Computed values

Sr₄MgSe₅ in R3̄m, rhombohedral, keeping the Ca₄MgSe₅ lattice; rVV10; calculated E_g^dir: 2.457 eV